Ag3BiS3 in R-3 was studied in r2SCAN+D4, where its volume equals 24.2 Å3/atom.
KCuCoSe2 in Cccm was studied in DFT-PBE, where its crystallographic density D_x equals 4.90 g/cm3, its energy relative to competing phases equals 33 meV per atom, its atomization energy per atom equals 3.42 eV per atom and its N(E_F) equals 0.89 per eV per atom.
CaLaAsTe in No. 11 was studied in DFT-PBE, where its total magnetic moment per atom equals 0.00 μ_B/atom.
Mn5O8 in C2/m was studied in r2SCAN+U, where its volume increase of the Li-filled structure relative to the unfilled host equals 7.2 %, its mean lithium intercalation potential equals 2.75 V, its average binding energy of interstitial Li equals 2.75 eV per atom, its lithium uptake in atoms per formula unit equals 1 and its energy of the Li-filled structure relative to competing phases equals 31 meV per atom.